Calculated properties

[r2SCAN + harmonic transition-state theory] purple plague (AuAl2) (Fm-3m), He interstitial migration, mechanism: He kicks out Al en route, gas: 1 bar He, dilute limit, no compound formed (remark: not checked against measurements): base-10 logarithm of the permeability in atoms per meter per second at 100 °C = -29.7, base-10 logarithm of the permeability in atoms per meter per second at 400 °C = -8.9, base-10 logarithm of the permeability in atoms per meter per second at 800 °C = 0.7
[r2SCAN + harmonic transition-state theory] TiAlN2 (I41/amd), I interstitial migration, I on the N site with that N atom displaced, fastest direction, in the (001) plane, 1 bar I2, dilute limit, no compound formation (remark: not checked against measurements; the small cell strains the interstitial, raising its energy; the small cell strains the saddle, raising its energy; one saddle of the network is mostly a move of host atoms, with an assumed prefactor; a lower path may have been missed; reaching this path from the most stable site may cost more): base-10 logarithm of the permeability in atoms per meter per second at 100 °C = -235.2, base-10 logarithm of the permeability in atoms per meter per second at 400 °C = -123.1, base-10 logarithm of the permeability in atoms per meter per second at 800 °C = -70.9